Simulation summary

- BiInNbTe₅ [P1]: r²SCAN+rVV10 formation enthalpy -0.38 eV per atom
- TiV₂Si [P4₂/mmc]: DFT (PBEsol) formation enthalpy -0.46 eV per atom
- (NO₂)Zr₂(PO₄)F₆ [I4₁md]: DFT (r2SCAN) formation enthalpy -2.73 eV per atom
- MgPdBi₂ [I4/mmm]: r²SCAN+rVV10 formation enthalpy -0.24 eV per atom
- NiAs-type MgTe [P6₃/mmc]: r²SCAN+rVV10 formation enthalpy -1.01 eV per atom; vs observed: MgTe (wurtzite, P63mc): formation enthalpy -209.3 kJ/mol (298 K)
- La2Te3 [P-4m2], no spin: r²SCAN+rVV10 formation enthalpy -1.84 eV per atom; vs observed: La2Te3 (I-43d): formation enthalpy -187.5 kcal/mol (298 K)
- WO₂ [P2₁/c]: r²SCAN+U formation enthalpy -1.84 eV per atom; vs observed: formation enthalpy -589.5 kJ/mol (monoclinic, 298 K)
- Y₂Cu₂MgS₅ [Cmcm]: r²SCAN+rVV10 formation enthalpy -1.60 eV per atom
- AgCrVO₄ [Pmma]: r²SCAN+U formation enthalpy -1.96 eV per atom
- CuSnO3 [Ibca]: r²SCAN+rVV10 formation enthalpy -1.41 eV per atom
- Sn2WO7 [P21/c]: r²SCAN+rVV10 formation enthalpy -2.07 eV per atom
- ScGa₂N₃ [C2/m], NSP calculation: DFT (r2SCAN) formation enthalpy -0.82 eV per atom
- Sc₃TiO₂N₂ [P4/mmm]: DFT (r2SCAN) formation enthalpy -2.61 eV per atom
- AlSnN [P3m1]: r²SCAN+rVV10 formation enthalpy -1.02 eV per atom
- Be₅CN₂ [R3̄m]: DFT (r2SCAN) formation enthalpy -0.68 eV per atom
- Y₂PtP₂S [P3̄]: r²SCAN+rVV10 formation enthalpy -1.49 eV per atom